Calculated properties

* SiCl2* → SiCl* + Cl* on the Si-terminated CoSi2(111) surface: harmonic transition-state theory on r2SCAN+rVV10//rev-vdW-DF2 (remark: the same calculation in rev-vdW-DF2 missed its lab check on barriers) 200 °C forward rate constant, log10(k/s⁻¹) 4.4, 300 °C forward rate constant, log10(k/s⁻¹) 5.9, 400 °C forward rate constant, log10(k/s⁻¹) 6.9, log10 of the site-normalized backward rate constant in s⁻¹ at unit coverages, 300 °C 4.2, log10 of the reactive sticking probability at 300 °C 0.0
* free pair of neutral nitrogen and indium atoms, lowest state found, referenced to the free atoms: scalar-relativistic LDA (remark: not checked against measurements) potential energy of interaction with the atoms 1 Å apart 49.72 eV, potential energy of interaction with the atoms 1.1 Å apart 30.05 eV, potential energy of interaction with the atoms 1.2 Å apart 17.49 eV, potential energy of interaction with the atoms 1.3 Å apart 9.461 eV, potential energy of interaction with the atoms 1.4 Å apart 4.401 eV, potential energy of interaction with the atoms 1.5 Å apart 1.318 eV
* (0001) LaF3 surface, reaction La* + 3 F* + CH3COOH(g) → La vacancy + LaF2(CH3COO)(g) + HF(g) at a top La atom (originally bonded to 9 F), 1.33 nm² surface cell: RPBE//r2SCAN+rVV10 (remark: r2SCAN+rVV10 missed its lab check on which materials etch) ΔE_overall per atom removed 3.00 eV
* vacancy-compensated antipolar Pbca-HfO2 (3.12 cation% La, 3.12 cation% Gd, 1.56% of O sites vacant), relaxed lattice parameters and positions (zero stress), one Hf30LaGdO63 SQS, no configurational averaging: GGA-PBEsol (remark: not checked against measurements) energy referenced to the polar Pca21 structure -14.7 meV per formula unit
* Si4O5N2 glass, one NH3 molecule, closest guest–host pair H···O at 1.78 Å, in one cell's bottleneck, bounded by a ring of 6 Si, 1 N and 5 O and centred 1.67 Å from the nearest atom of the glass without the guest: r2SCAN+rVV10 (remark: not checked against measurements; a learned potential made the glass) activation energy for permeation, from the gas phase to the top of the easiest path through the glass 0.91 eV, diffusion barrier (highest point on the lowest-barrier path through the glass, relative to the lowest-energy site) 1.89 eV, ΔE_ZPE for the barrier to permeation 0.18 eV
* F on O's site in amorphous InGaZnO4, at an O site originally bonded to Zn at 1.91 Å, In at 2.09 Å, In at 2.18 Å, In at 2.27 Å, Fermi level at the conduction band minimum, against ½F2 and ½O2: r2SCAN meta-GGA (remark: a learned potential made the glass; not checked against measurements; one site in one model; in a larger cell the conduction band may take its electrons) formation energy of the defect in the -1 charge state 0.64 eV
* the gas-phase ligand exchange NiCl2 + Si2H6 → NiHCl + SiH3SiH2Cl: ωB97X-D3(BJ) Δ‡S at 298 K and 1 bar (triplet path, vs. separated reactants) -153.8 J/(mol K), change in zero-point energy on going from the free reactants to the triplet transition state 8.6 kJ mol⁻¹
* 4H-SiC (P63mc), Mo on Si's site, 4H polytype, quasi-cubic (k) Si site, charge +2, no free-carrier scattering, 1e20 defects/cm³, averaged over directions: PBEsol (partly with r2SCAN force constants) + T-matrix and Boltzmann transport (remark: the same calculation in r2SCAN missed its lab check on dopants that give free carriers; the defect's scattering is probably a little low; from a small supercell, whose images affect the defect strongly) k_L (T = 200 K) 244 W/m·K, k_L (T = 400 K) 116 W/m·K, k_L (T = 600 K) 81.0 W/m·K
* O-transfer step from adsorbed WO2Br2 to the W(110) surface, WO2Br2* → WOBr2* + O*: harmonic transition-state theory on r2SCAN+rVV10//rev-vdW-DF2 (remark: the same calculation in rev-vdW-DF2 missed its lab check on barriers; a bond is so stretched that an adsorbate may be little more than its pieces; the barrier may be far too high, as the path may not begin at the reactant's lowest pose; no saddle, as the path falls straight to the products; further bonds break past the saddle) 200 °C forward rate constant, log10(k/s⁻¹) 7.2, 300 °C forward rate constant, log10(k/s⁻¹) 8.2, 400 °C forward rate constant, log10(k/s⁻¹) 8.8
* SrTiO3 (perovskite, 4 f.u.) with 1 Y-for-Ti and 1 Nb-for-Ti substitutions, 0 K clamped monodomain response, lowest-energy atomic arrangement found, zero-stress geometry in P1, axes a_pc ≤ b_pc ≤ c_pc: r2SCAN+rVV10 with PBEsol's Born charges and ε∞ (remark: this method missed its lab check; the cell is polar, so this may be a frozen ferroelectric's response; omits the quantum motion that keeps real SrTiO3 non-polar) c-axis large-signal dielectric constant κ for a ±1 MV/cm field swing 46.2, field-induced polarization at 1 MV/cm along c (stiffer field polarity) 3.50 μC/cm2, electrostatic energy density stored under a c-axis field of 1 MV/cm in the stiffer sense 1.70 J/cm³, field-induced polarisation along c at 1 MV/cm, softer sense 4.50 μC/cm2, stored energy density W at E = 1 MV/cm (E ∥ c, softer sense) 2.41 J/cm³
* AlH(CH3)2 on the Al-terminated (110) surface of Al3Ti: rev-vdW-DF2 (remark: some starts fell apart, so it may be short-lived) change in zero-point energy upon adsorption 0.05 eV, sum of net atomic Bader charges over the adsorbate -1.11 e, Δφ on adsorption at 1.4 nm² per adsorbate -0.07 eV, harmonic ν_max of the adsorbate 3004 cm-1
* bilayer of WSSe (S-W-Se from the bottom) on MoSSe (S-Mo-Se from the bottom) in AbA CaC stacking, sites labeled bottom to top, uppercase for anions and lowercase for cations, strained to the same lattice parameter: HSE06 on r2SCAN+rVV10 geometries (remark: not checked against measurements) absolute Γ-point VBM position (referenced to the vacuum above) -4.806 eV, proportion of the valence-band-edge state localised in layer 1 from the bottom 79 %, proportion of the valence-band-edge state localised in layer 2 from the bottom 21 %, E_CBM at K w.r.t. the vacuum above the top surface -3.257 eV, layer-projected weight of the conduction band minimum (CBM) on layer 1 from the bottom 0.00 %, layer-projected weight of the conduction band minimum (CBM) on layer 2 from the bottom 100 %
* gas-phase DEA reaction C4F10 + e⁻ → CF3CFCF2CF3 + F⁻, parent molecule: decafluorobutane: PBE0-D3(BJ)//ωB97X-D3(BJ) (remark: not checked against measurements) thermochemical threshold E_th(0 K) 1.48 eV
* amorphous 2:3:1 indium-gallium-zinc oxide, O atom (bonded to 2 In and 1 Ga; 2.24 Å from the defect) at an O vacancy holding one H (charge +1; as H on metal; the missing O was bonded to 2 In, 1 Ga and 1 Zn; nearest metals Ga at 1.8 Å, In at 2.1 Å, Zn at 2.5 Å, In at 2.5 Å and In at 3.6 Å): r2SCAN meta-GGA (remark: not checked against measurements; a learned potential made the glass; without the cell's charged background, about 0.2 eV higher per unit of positive charge; with the core hole its sign may differ) O 1s XPS binding energy shift (initial-state approximation) referenced to the mean of all O sites in the defect-free film 0.15 eV, initial-state O 1s core-level shift (CLS) from the same atom's binding energy in the pristine structure 0.42 eV
* aqueous cleavage of the Al-O bond of [Al(H2O)5-OH2]³⁺ by water, water exchange in pure water, 3 additional explicit water molecules: ωB97M-V/SMD//B3LYP-D4 (remark: this method missed its lab check; the change with temperature is unreliable; continuum solvation is poor at so high a charge; ωB97M-V's barriers on metals are below measured ones) effective activation Gibbs energy at 80 °C (maximum rise above the lowest preceding minimum, reactants included) 58.6 kJ mol⁻¹, log10 of the per-bond transition state theory rate in s⁻¹ at 80 °C in pure H2O 4.2, effective activation Gibbs energy at 160 °C (maximum rise above the lowest preceding minimum, reactants included) 58.5 kJ mol⁻¹, log10 of the per-bond transition state theory rate in s⁻¹ at 160 °C in pure H2O 5.9
* alpha-quartz GeO2, boron on the germanium site, charge +1, spin 1, about C1 symmetry, nucleus: O with 1 B at 1.44 Å and 1 Ge at 1.81 Å, 2.41 Å from the atom with the most spin: PBEsol on HSE06 geometries (remark: a lower, rearranged state exists; the sign means little, as η is near 1) e²qQ/h for ¹⁷O 3.63 MHz
* the aqueous oxidation of the Si-Si bond of SiH(OSiH3)2-SiH3 (a cluster model of silicon's native oxide) by HO2⁻, 3 further explicit waters, etchant at 1 mol/L, multistep oxidation: LC-ωPBE-D3(BJ)/SMD//B3LYP-D4 (remark: this method missed its lab check) ΔG(separated reactants → reactant complex) at 25 °C 28.0 kJ mol⁻¹, ΔG(INT) vs. separated reactants (adduct, 25 °C) -0.9 kJ mol⁻¹, relative Gibbs energy of TS2 at 25 °C (forming Si–O, breaking Si–Si and O–O, separated reactants = 0) 50.1 kJ mol⁻¹, relative free energy of the product complex (PC) at 25 °C, with the sum of the isolated reactants set to zero -545.7 kJ mol⁻¹
* m-ZrO2(-111) hydroxylated with 4.5 bridging OH nm⁻², reaction O-H* + HfCp(OMe)3 → O-Hf(OMe)3* + CpH (HfCp(OMe)3 = (cyclopentadienyl)trimethoxohafnium), 1.33 nm² supercell: HSE06-D3(BJ)//r2SCAN+rVV10 (remark: not checked against measurements) energy change of reaction from isolated reactants to adsorbed products -3.62 eV, reaction energy from the separated reactants to the separated products -2.82 eV, reaction energy for desorption of the gaseous product 0.81 eV
* adsorbed CH3F on Al/Ni-terminated NiAl(110): RPBE//rev-vdW-DF2 (remark: the same calculation in rev-vdW-DF2 missed its lab check) adsorption energy E_ads (negative = bound) 0.10 eV, formation energy referenced to gas-phase CH4, HF and H2 1.31 eV
* clean C54-TiSi2(001), reaction RuCp2 → C10H9Ru* + H* (by C-H scission, with further changes of bonds; RuCp2 = bis(cyclopentadienyl)ruthenium), 1.57 nm² supercell, gas pressure 10 Pa: transition-state theory on rev-vdW-DF2//r2SCAN+rVV10 (remark: this method missed its lab check on sticking probabilities; a higher saddle may lie on the way; other bonds change too; the slab has a lower form) common logarithm of the rate coefficient for the reverse process (per second) at 250 °C 3.5, log10 of the reactive sticking coefficient at 250 °C 0.0
* a-Si3N4 surface at coverages of 4.3 nm⁻² for NH2 and 4.3 nm⁻² for NH, Cl atom (bonded to Al; accepting 2 H bonds from N) of intact adsorbed AlMe2Cl, at a coverage of 0.86/nm²: r2SCAN ΔSCF on r2SCAN+rVV10 geometries (remark: not checked against measurements; one small patch, and a learned potential made the glass; the surface is metastable, as it has a lower form) core-level Cl 2p3/2 binding-energy shift (relative to Cl bonded to Al in gaseous AlMe2Cl) -2.61 eV, initial-state part of the Cl 2p3/2 shift (relative to Cl bonded to Al in gaseous AlMe2Cl) -1.34 eV, final-state (screening) part of the Cl 2p3/2 shift (relative to Cl bonded to Al in gaseous AlMe2Cl) -1.27 eV
* InAs (F-43m) with a substitutional oxygen concentration of 1.1×10²¹ cm⁻³ (6.25% of the arsenic sublattice), periodically repeated neutral dopants, r2SCAN+rVV10 lattice constants of the pristine host, site symmetry -43m: r2SCAN meta-GGA (remark: not checked against measurements) average distance from O to its nearest neighbors 2.318 angstrom, displacement of the O atom from its ideal lattice site 0.00 angstrom, average first-shell distance around the replaced atom in the undoped lattice 2.634 angstrom
* first transition state in the aqueous cleavage of the Si-O bond of Si(CH3)-O at a corner of the cage Si4O6, whose other corners bear H (a cluster model of a low-k organosilicate) by F⁻, 3 further explicit waters, etchant at 1 mol/L, associative path; at this point: Si-F forms: ωB97M-V/SMD//B3LYP-D4 bond order (Wiberg) of the Si–O linkage to the departing fragment 0.63, partial charge on the central Si from IAO population analysis 1.77 e, intrinsic atomic orbital (IAO) charge of the departing oxygen -1.02 e, Wiberg bond order of the Si–F bond being formed 0.14
* a-SiO2 (4.1 OH/nm²), band of the antisymmetric Hf-Cl stretch of Cl bonded to Hf (mixed with the torsion of OH bonded to Si; one mode per cell) at the reacting site after the step O-H* + HfCl4 → O-HfCl3* + HCl, cell area 1.5 nm²: GGA-PBEsol (remark: one small patch, and a learned potential made the glass; the product may have lower forms) average bond length for the stretching mode 2.385 angstrom